When In8AlGaSb10 (Cm) is calculated with r2SCAN, the mixing energy relative to In<sub>4</sub>GaSb<sub>5</sub> and In<sub>4</sub>AlSb<sub>5</sub> in the Imm2 structure is 0.211 meV per atom.